Computed values

- orthorhombic Fe2Ni3Pt3 (F222): DFT (r2SCAN) electronic density of states near the Fermi level (within about 0.4 eV) 0.634 states/eV per atom, electron spin polarization in an energy window around EF -57.57 %, maximum atom-resolved spin moment 3.425 Bohr magnetons
- CaPtSiGe2 (I4mm), (100) surface, 17.4 Å film: hybrid DFT (HSE06) electronic density of states near the Fermi level (within about 0.2 eV) 0.270 states/eV per atom
- orthorhombic Al4In2PSb5 (Aem2): DFT (r2SCAN) enthalpy of formation -0.28 eV atom⁻¹
- monoclinic CaN6Y3Zr2 (C2/m): hybrid DFT (HSE06) electronic density of states near the Fermi level (within about 0.4 eV) 0.126 states/eV per atom
- trigonal Al5CdCo6Si3 (P31m), far pair: DFT-LDA electronic density of states near the Fermi level (within about 0.4 eV) 0.616 states/eV per atom
- rhombohedral AgPd2RhSc4(10-10) (R-3m), 5.3 Å film: r²SCAN+D3(BJ) (remark: doubtful: it includes the strain energy of another functional's geometry) γ_surf 1.74 J/m^2
- A15 V3Pt (Pm-3n), W substituting for V, 1 in 24: r²SCAN+SOC (remark: doubtful: it includes the strain energy of another functional's geometry) ΔE_sub 0.76 eV
- tetragonal Au4Ti (I4/m): PBEsol+DMFT long-time d-shell moment in the paramagnet (maximum over sites) 0.347 Bohr magnetons, largest instantaneous d-shell moment m_inst 1.686 Bohr magnetons